At the HSEsol level, P incorporated on the Si sublattice ($\mathrm{P_{Si}}$) (next to 1 Si and 3 Sn) in Si$_{2}$GeSn in R-3m (1 in every 16 substituted) shows an average DOS within approximately ±0.4 eV of the Fermi level of 0.156 states/eV per atom.